Simulation summary

Within r²SCAN, orthorhombic antipolar ZrO₂ (space group No. 61, Pbca) containing neodymium on 6.25% of its cation sites and charge-balancing oxygen vacancies on 1.56% of its O sites (unstressed, disorder represented by a single Zr₃₀Nd₂O₆₃ quasirandom cell) (remark: not checked against measurements) is found to have a shortest edge of the pseudocubic cell of 5.071 Å, a middle edge of the pseudocubic cell of 5.137 Å and a longest edge of the pseudocubic cell of 5.293 Å.
La-doped, O-deficient tetragonal Hf₀.₅Zr₀.₅O₂ (P42/nmc) with La on 6.25% of cation sites and compensating vacancies on 1.56% of O sites (on a (001) polar-phase template at -1% epitaxial strain, in its own energetically favored orientation, one Hf₁₅Zr₁₅La₂O₆₃ quasirandom configuration) was studied in r²SCAN+rVV10 (remark: not checked against measurements), where its shortest edge of the pseudocubic cell equals 5.015 Å, its middle edge of the pseudocubic cell equals 5.132 Å and its longest edge of the pseudocubic cell equals 5.228 Å.
Be-doped, O-deficient tetragonal ZrO₂ (P42/nmc) with Be on 3.12% of cation sites and compensating vacancies on 1.56% of O sites (on a (001) polar-phase template at -2% epitaxial strain, in its own energetically favored orientation, one Zr₃₁BeO₆₃ quasirandom configuration) was studied in DFT-LDA (remark: not checked against measurements), where its shortest edge of the pseudocubic cell equals 4.934 Å, its middle edge of the pseudocubic cell equals 5.055 Å and its longest edge of the pseudocubic cell equals 5.104 Å.
Within DFT-LDA, tetragonal Hf₀.₅Zr₀.₅O₂:Ce (P42/nmc, Ce at 25% of cations) (unstressed, disorder represented by a single Hf₁₂Zr₁₂Ce₈O₆₄ quasirandom cell) is found to have a shortest edge of the pseudocubic cell of 5.106 Å, a middle edge of the pseudocubic cell of 5.113 Å and a longest edge of the pseudocubic cell of 5.165 Å.